Simulation summary

a free-standing (111) film of 5 cation layers cut from polar orthorhombic (Pca21) HfO2 (polar axis c, 1×2 cell, with 3 × (OH⁻ added on the positive face and H⁺ added on the negative face) per 90 Å² cell) was studied in LDA on r2SCAN+rVV10 geometries (remark: not checked against measurements), where its energy of the crystal that it was cut from relative to the bulk monoclinic (P21/c) phase equals 48.6 meV per cation.